First-principles data

ωB97M-V//ωB97X-D3(BJ) predicts that gas-phase SnS<sub>2</sub> fragmenting into SnS and atomic sulfur (remark: not checked against measurements) has a bond dissociation energy at 0 K of 2.35 eV.

r2SCAN-D4//ωB97X-D3(BJ) predicts that the gas-phase dissociation Ru(O)H2 → RuH2 + O (remark: not checked against measurements) has a bond dissociation energy at 0 K of 5.50 eV.

ωB97M-V//ωB97X-D3(BJ) predicts that the gas-phase dissociation CoCl(tmeda) → CoCl + tmeda (tmeda: tetramethylethylenediamine) (remark: not checked against measurements; the double hybrid and the other functionals disagree) has a bond dissociation energy at 0 K of 2.14 eV.

PBE0-D3(BJ)//ωB97X-D3(BJ) gives the gas-phase dissociation AlF3(thf) → AlF2(thf) + F (thf: tetrahydrofuran) (remark: not checked against measurements) a bond dissociation energy at 0 K of 6.91 eV.